Simulation summary

Calculations on monoclinic ordered ZrGe0.5Si0.5 (P2_1/m, monoclinic) with DFT (r2SCAN) yield an unscreened plasma frequency of 3.35 eV, a root-mean-square Fermi velocity of 5.79 ×10⁵ m/s, a ρ0 × λ of 26.7 ×10⁻¹⁶ Ω m², a smallest principal plasma frequency of 3.13 eV, a Drude plasma energy (maximum over directions) of 3.60 eV and a product of resistivity and electron mean free path along the most favourable axis of 23.9 ×10⁻¹⁶ Ω m². Calculations on orthorhombic Y2NiGa3 (Pmm2, orthorhombic) with DFT (r2SCAN) yield an unscreened plasma frequency of 4.30 eV, a root-mean-square Fermi velocity of 5.22 ×10⁵ m/s, a ρ0 × λ of 15.1 ×10⁻¹⁶ Ω m², a smallest principal plasma frequency of 2.48 eV, a Drude plasma energy (maximum over directions) of 6.16 eV and a product of resistivity and electron mean free path along the most favourable axis of 7.73 ×10⁻¹⁶ Ω m². Calculations on tetragonal Ba2ScPd3As4 (P-4m2, tetragonal) with DFT (r2SCAN) yield an unscreened plasma frequency of 2.85 eV, a root-mean-square Fermi velocity of 4.57 ×10⁵ m/s, a ρ0 × λ of 32.8 ×10⁻¹⁶ Ω m², a smallest principal plasma frequency of 0.97 eV, a Drude plasma energy (maximum over directions) of 3.42 eV and a product of resistivity and electron mean free path along the most favourable axis of 23.4 ×10⁻¹⁶ Ω m². With DFT (r2SCAN), we obtain for Sc3RhAu2 (P4/mmm) an unscreened plasma frequency of 5.36 eV, a root-mean-square Fermi velocity of 5.93 ×10⁵ m/s, a ρ0 × λ of 10.7 ×10⁻¹⁶ Ω m², a smallest principal plasma frequency of 4.46 eV, a Drude plasma energy (maximum over directions) of 5.75 eV and a product of resistivity and electron mean free path along the most favourable axis of 9.45 ×10⁻¹⁶ Ω m².